Simulation summary

formula & space group & method & volume [Å³ per atom] \\
\hline
orthorhombic SnSi2Ge3 & Pmn21 & DFT-PBE & 24 \\